DFT results

Formula, Symmetry, Functional, Result, expt.
FeBi3O7, "P21, no. 4", r2SCAN meta-GGA, density 8.64 g/cm3; atomisation energy per atom 4.07 eV per atom, -
HgCu2SiTe3S, "Cm, no. 8", r2SCAN+rVV10, density 6.33 g/cm3; energy above the lowest-energy combination of other phases 47 meV atom⁻¹; atomisation energy per atom 3.23 eV per atom, -
RaAlBO3F2, "P-62c, no. 190", r2SCAN meta-GGA, density 5.68 g/cm3; energy above the lowest-energy combination of other phases -31 meV atom⁻¹; atomisation energy per atom 6.12 eV per atom, -
Mn2HgTe4, "Fd-3m, no. 227", r2SCAN meta-GGA, density 6.62 g/cm3; energy above the lowest-energy combination of other phases 35 meV atom⁻¹; atomisation energy per atom 2.65 eV per atom; DOS at EF 0.42 per eV per atom, -
AuCu3-type Pt3Y, -, DFT (PBEsol), density 16.70 g/cm3; energy above the lowest-energy combination of other phases -83 meV atom⁻¹; DOS at EF 0.77 per eV per atom, -
Cr2ThSi2C, "P4/mmm, no. 123", r2SCAN meta-GGA, density 7.70 g/cm3; energy above the lowest-energy combination of other phases 26 meV atom⁻¹; atomisation energy per atom 5.43 eV per atom; DOS at EF 0.58 per eV per atom, -
P2-NaCoO2, P63/mmc, r2SCAN+rVV10, density 5.12 g/cm3; energy above the lowest-energy combination of other phases 14 meV atom⁻¹; atomisation energy per atom 4.57 eV per atom, -
AlZnPS, "Pmm2, no. 25", r2SCAN+rVV10, density 3.25 g/cm3; energy above the lowest-energy combination of other phases 37 meV atom⁻¹; atomisation energy per atom 3.83 eV per atom, -
ordered As2Se1.5S1.5, "P21/m, no. 11", r2SCAN+rVV10, density 4.46 g/cm3; energy above the lowest-energy combination of other phases 50 meV atom⁻¹; atomisation energy per atom 3.07 eV per atom, As2Se1.5S1.5 (amorphous): density 3.92 g/cm³
V2Cd3O8, "C2/m, no. 12", r2SCAN+U, density 5.48 g/cm3; energy above the lowest-energy combination of other phases -4 meV atom⁻¹, -
chalcopyrite GaCuS2, -, r2SCAN meta-GGA, density 4.41 g/cm3; energy above the lowest-energy combination of other phases -69 meV atom⁻¹; atomisation energy per atom 3.86 eV per atom, density 4.2 g/cm³ (gallite)
VNb2Mg2O8, "C2/c, no. 15", r2SCAN+U, density 4.72 g/cm3; energy above the lowest-energy combination of other phases 10 meV atom⁻¹, -
Cd3Te2Se, Cc, r2SCAN+rVV10, density 5.74 g/cm3; energy above the lowest-energy combination of other phases 7 meV atom⁻¹; atomisation energy per atom 2.53 eV per atom, -
Ho3N2Se, "P-3m1, no. 164", r2SCAN meta-GGA, density 9.83 g/cm3; energy above the lowest-energy combination of other phases 20 meV atom⁻¹; DOS at EF 0.17 per eV per atom, -
ZnBa2Se3, "Pnma, no. 62", r2SCAN+rVV10, density 5.40 g/cm3; energy above the lowest-energy combination of other phases -16 meV atom⁻¹; atomisation energy per atom 4.25 eV per atom, -
lakargiite (ZrCaO3), -, r2SCAN+rVV10, density 4.65 g/cm3; energy above the lowest-energy combination of other phases -20 meV atom⁻¹; atomisation energy per atom 6.99 eV per atom, "density 4.621 g/cm³ (perovskite type, X-ray cell volume)"
Ru2DyB, "P6222, no. 180", r2SCAN meta-GGA, density 10.19 g/cm3; energy above the lowest-energy combination of other phases 209 meV atom⁻¹; DOS at EF 0.68 per eV per atom, -
ordered PdSe0.5S0.5, "P-4m2, no. 115", r2SCAN meta-GGA, density 6.62 g/cm3; energy above the lowest-energy combination of other phases 35 meV atom⁻¹; atomisation energy per atom 3.82 eV per atom; DOS at EF 0.15 per eV per atom, -
CuAlGeSe4, I-4, r2SCAN meta-GGA, density 4.85 g/cm3; energy above the lowest-energy combination of other phases -4 meV atom⁻¹; atomisation energy per atom 3.64 eV per atom, CuAlGeSe4 (tetragonal): density 4.75 g/cm³ (experimental density)
Hf, "P6/mmm, no. 191", r2SCAN meta-GGA, density 13.44 g/cm3; energy above the lowest-energy combination of other phases 34 meV atom⁻¹; atomisation energy per atom 6.33 eV per atom; DOS at EF 0.67 per eV per atom, "Hf (P63/mmc): cohesive energy 6.44 eV per atom (0 K); Hf (α, hexagonal, P63/mmc): density 13.31 g/cm³ (293 K)"
Sc6GeTe5, "C2/m, no. 12", r2SCAN+rVV10, density 5.52 g/cm3; energy above the lowest-energy combination of other phases 11 meV atom⁻¹; atomisation energy per atom 4.80 eV per atom; DOS at EF 0.61 per eV per atom, -
CrO2, "Pnma, no. 62", r2SCAN meta-GGA, density 4.50 g/cm3; energy above the lowest-energy combination of other phases 71 meV atom⁻¹; atomisation energy per atom 5.17 eV per atom, "CrO2 (P42/mnm): density 4.9 g/cm³, cohesive energy 5.16 eV per atom"
Pt8Nd2Si, "Amm2, no. 38", r2SCAN meta-GGA, density 15.36 g/cm3; energy above the lowest-energy combination of other phases -25 meV atom⁻¹; DOS at EF 0.42 per eV per atom, -
CoMn2B2, "P4/mbm, no. 127", r2SCAN meta-GGA, density 6.97 g/cm3; energy above the lowest-energy combination of other phases 9 meV atom⁻¹; atomisation energy per atom 5.12 eV per atom; DOS at EF 0.34 per eV per atom, -